According to r²SCAN+SOC, Ba2AgZn3Sn4 in P-4m2 has a density of states within about 0.4 eV of the Fermi level of 0.313 states/eV per atom.

According to PBEsol, a neutral Ga vacancy (site 1 of 2) in Ga6AlAs7 in R3 (42-atom cell) (remark: doubtful) has a calculated widest gap near the Fermi level of 0.546 eV.

At the r2SCAN level, Ir3RhAl6 in P3m1 shows a density of states within about 0.4 eV of the Fermi level of 0.452 states/eV per atom.

According to rev-vdW-DF2, Sc substituting for Y in YNiIn in P31m (1 in 9) has a density of states within about 0.4 eV of the Fermi level of 0.711 states/eV per atom.

At the HSE06 level, Nb2O3 in C2/c shows a calculated band gap of 0.00 eV.

At the HSEsol level, a (110) slab of LiMoOsAl in F-43m (10.6 Å film) shows a density of states within about 0.2 eV of the Fermi level of 0.426 states/eV per atom.

At the SOGGA level, Fe2MnSnN in P4/mmm (remark: doubtful: it includes the strain energy of another functional's geometry) shows an energy of formation of -0.23 eV per atom.

At the SCAN+rVV10 level, RhPd8 in I4/mmm shows a density of states within about 0.4 eV of the Fermi level of 1.722 states/eV per atom.

According to WC, the (100) surface of VGa3 in I4/mmm (3.7 Å film) (remark: doubtful) has a spin polarisation near the Fermi level of 3.50 %.

According to r²SCAN+SOC, a (11-20) slab of CsZnAs in P-6m2 (6.3 Å film) has a calculated smallest direct gap of 1.429 eV.

According to MACE-MPA-0 (machine-learned potential), MoWPt4Si6 in Pm has a transverse speed of sound in a polycrystal of 2.776 km/s and an elastic Debye temperature of 377.1 K.

According to rVV10, the (11-20) surface of InSn in P-6m2 (9.7 Å film) (remark: doubtful: it includes the strain energy of another functional's geometry) has a surface energy of 0.48 J/m².

According to HSE06, Ca2Pd3Ga in R-3m has an energy of formation of -0.90 eV per atom.

At the r2SCAN level, a (010) slab of InGaPAs in Pmm2 (10.2 Å film) shows an electron affinity of 4.07 eV.

According to HISS, a (10-10) slab of beta-TeO3 (4.3 Å film) (remark: doubtful: the cells may differ in a second way, such as a distortion that only some of them made, so their differences needn't come from the stated change) has an electron affinity of 6.89 eV.

At the r²SCAN+SOC level, V9Ir in C2/m shows a density of states within about 0.2 eV of the Fermi level of 1.141 states/eV per atom.

According to HSE06, a (11-20) slab of SrAuP in P-6m2 (8.5 Å film) has a calculated band gap of 0.68 eV.

According to r2SCAN, MgVF6 in R-3 has a spin polarisation near the Fermi level of 100 % and a largest spin moment on one atom of 0.870 μB.

According to r2SCAN, the (110) surface of Pd2Au2Cu in C2/m (14.1 Å film) has a mean distance to the nearest neighbour of 2.674 Å, a distance between the film's outermost nuclei of 13.35 Å and a shortest distance between two atoms of 2.558 Å.

According to N12, HfNiGe2 in P4/nmm has a density of states within about 0.4 eV of the Fermi level of 0.601 states/eV per atom.

According to HSE06, Sb substituting for Al (6-fold site) in delta-Al3Ni2 in P-3m1 (1 in 18) has a density of states within about 0.4 eV of the Fermi level of 0.204 states/eV per atom.

At the r2SCAN level, a (110) slab of cubic Cs2AgFeCl6 (14.3 Å film) (remark: not the ground state) shows an ionization potential of 6.23 eV.

At the PBEsol level, a (100) slab of SrMnRhGe2 in I-4m2 (4.1 Å film) shows a calculated band gap of 0.00 eV.

According to SevenNet-0 (machine-learned potential), HfNbTi3C5 in I4mm has a bulk modulus of 271 GPa.

At the HISS+SOC level, the (010) surface of GaAl4As2Sb3 in Cm (4.2 Å film) shows a calculated band gap of 2.33 eV.

According to r2SCAN, YAl3C3 in P63/mmc has a lattice constant a of 3.419 Å and a lattice constant c of 17.26 Å.

According to HSE06, a neutral Sb monovacancy in LiBaSb in P63/mmc (24-atom cell) has a calculated widest gap near the Fermi level of 0.626 eV and a calculated gap between filled and empty levels of 0.000 eV.

At the HISS level, Ga substituting for Si in NbSiSe in P4/nmm (1 in 8) shows a density of states within about 0.4 eV of the Fermi level of 0.297 states/eV per atom.

According to CAM-B3LYP, Bi on the Ca site in CaV2O5 in P21/m (1 in 4) has a calculated gap between filled and empty levels of 2.384 eV, a net spin moment of the cell of 1 μB and a largest spin moment on one atom of 1.139 μB.

At the r²SCAN+rVV10 level, a neutral S vacancy (next to 1 Re and 2 W) in W3ReS4Se4 in Pmm2 (24-atom cell) (remark: doubtful: the average over energy may be far from the value at the Fermi level itself, and can even change the other way) shows a density of states within about 0.4 eV of the Fermi level of 0.162 states/eV per atom.

At the HSE06 level, Sb substituting for Ge in Mg2Ir5B2Ge in P4/mbm (1 in 4) shows a density of states within about 0.4 eV of the Fermi level of 0.112 states/eV per atom.

According to N12, P on the S site (site 3 of 4) in WSnS4 in P-3m1 (1 in 24) has a calculated gap between filled and empty levels of 0.000 eV.